low-density amorphous InGaZnO4 (5.53 g/cm³), Zn atom (bonded to 4 O; 3.77 Å from the defect) at interstitial H (charge -1; as H on metal; nearest metals Ga at 1.6 Å, Zn at 2.0 Å, Ga at 2.6 Å, Zn at 3.1 Å and In at 3.2 Å) by r²SCAN (remark: not checked against measurements; a learned potential made the glass; usually not the lowest form at this charge; without the cell's charged background, about 0.2 eV higher per unit of positive charge; with the core hole its sign may differ) → initial-state chemical shift of the Zn 1s binding energy from its mean in the defect-free film -0.49 eV, initial-state Zn 1s core-level binding energy shift relative to the same atom in the defect-free structure -0.32 eV